Computed values

ωB97M-V//ωB97X-D3(BJ) run on reactant-side complex (gas-phase protolysis, RhClI2 + HI → RhI3 + HCl), singlet spin state (remark: not checked against measurements; a ground state's spin is unsure) finished: enthalpy change from the free reactants at 298 K = -46.3 kJ/mol